With Boltzmann equation in r2SCAN, we obtain for CoMnSe2 (space group I-42d) (temperature: 300) a ⟨Γ/ω⟩ (phonon BTE, r2SCAN, 300 K) of 1.00 % and a proportion of κ_L due to wave-like phonon tunnelling at room temperature (Boltzmann equation, r2SCAN) of 1.50 %.
With DFT-PBEsol, we obtain for K2PdO2 (space group Immm) a net spin moment of 0.00 μ_B/atom.
With DFT-r2SCAN, we obtain for IrO2 (space group Pa-3) a ΔH_f of -0.87 eV per atom. Experimentally, IrO2 (P42/mnm) has a formation enthalpy of -242.7 kJ/mol (298.15 K).
With DFT-r2SCAN, we obtain for TiMo3N4 (space group Fmm2) a bulk elastic modulus of 355 GPa.
With DFT-r2SCAN, we obtain for the (01-13) surface of Li3Ag2F4 (space group P-3m1) a workfunction of 4.88 eV.
Calculations on LiAg2SbSeS3 (space group Pc) with DFT-HSE06 yield a calculated band gap of 1.75 eV.
Calculations on the (10-10) surface of BiTa7O19 (space group P-6c2) with DFT-r2SCAN yield a surface formation energy of 1.13 J/m2.
Calculations on Dy6MgSc2HfSe11S3 (space group P2/m) with r2SCAN+rVV10 yield a bulk elastic modulus of 78 GPa.
With DFT-r2SCAN, we obtain for PmMgGe (space group I4/mmm) a density ρ of 5.70 g/cm3, a decomposition energy (negative if stable) of -20 meV atom⁻¹ and a density of states at the Fermi level of 0.42 per eV per atom.
Calculations on Nb2VO4 (space group Pnnm) with r2SCAN+U yield a net spin moment of 0.00 μ_B/atom.
With DFT-r2SCAN, we obtain for MoP (space group P-6m2) (spin-orbit: if heavy) a ρ_ph(300 K) along the most conductive axis of 9.09 μΩ·cm, a ρ_max/ρ_min over crystal directions of 1.38, a phonon contribution to the resistivity at 77 K from Ziman's formula with the r2SCAN functional and any spin-orbit coupling (SOC) correction of 0.96 μΩ·cm, a phonon-limited TCR at room temperature (r2SCAN, including any SOC correction) of 0.411 % per K, an electron Drude lifetime τ_D at room temperature from r2SCAN, with spin–orbit correction if any of 14.5 fs and a r2SCAN plasma energy including any spin-orbit correction of 5.51 eV.
Calculations on BaCu3O4 (space group Cmmm) with r2SCAN+U yield a net spin moment of 0.00 μ_B/atom.